Simulation summary

We ran PBEsol on a tungsten-for-silicon substitution (WSi) in sinoite (Si2N2O) (1 out of 24) and found that its total spin moment per cell is 2 μB.
When a bismuth-for-strontium substitution (BiSr) in B1 SrO (1 out of 16) is calculated with WC (remark: doubtful: the moment doesn't fit the electron count, so bands are partly filled on this k-mesh), the total spin moment per cell is 0.775 μB and the highest spin moment of any atom is 0.054 μB.
When the neutral chlorine vacancy (VCl) in a sheet of CoCl3 (32 atoms/cell) is calculated with PBEsol, the total spin moment per cell is 3 μB and the highest spin moment of any atom is 1.209 μB.
We ran mBJ on a titanium-for-tellurium substitution (TiTe) in β-TeO3 (1 out of 8) and found that its total spin moment per cell is 2 μB and its highest spin moment of any atom is 0.322 μB.
When Rh substituting for Sn in rock-salt SnSe (Fm-3m) (1 in 27) is calculated with r2SCAN (remark: doubtful: the moment doesn't fit the electron count, so bands are partly filled on this k-mesh), the total spin moment per cell is 2 μB and the highest spin moment of any atom is 1.335 μB.
We ran PBEsol on a zinc-for-bismuth substitution (ZnBi) in rhombohedral TaBiBa2O6 (1 out of 4) (remark: doubtful) and found that its total spin moment per cell is 0.387 μB and its highest spin moment of any atom is 0.019 μB.
When an arsenic-for-sulfur substitution (AsS) (site 5 of 8) in ordered Mg0.375Zn0.625S (P3m1, #156) (1 out of 24) is calculated with mBEEF, the total spin moment per cell is 1 μB and the highest spin moment of any atom is 0.344 μB.
When As substituting for S (site 1 of 6) in CdZn7S6Se2 (Cm) (1 in 12) is calculated with r2SCAN (remark: doubtful), the total spin moment per cell is 0.333 μB and the highest spin moment of any atom is 0.108 μB.
We ran PBEsol on the neutral oxygen vacancy (VO) in IrBaSbO6 (P312, #149) (27 atoms/cell) and found that its total spin moment per cell is 4 μB and its highest spin moment of any atom is 0.827 μB.
We ran PBEsol on a phosphorus-for-oxygen substitution (PO) (4-fold site) in γ-Ta2Ba4O9 (P63/m, #176) (1 out of 18) and found that its total spin moment per cell is 1 μB.
We ran PBEsol on a neutral F vacancy (site 1 of 2) in Li2PbF6 (R3) (36-atom cell) and found that its total spin moment per cell is 1 μB and its highest spin moment of any atom is 0.164 μB.
When a neutral zinc antisite on the copper site (ZnCu) in kapellasite (H6Cu3ZnO6Cl2) (36 atoms/cell) is calculated with PBEsol+U, the total spin moment per cell is 5 μB and the highest spin moment of any atom is 0.704 μB.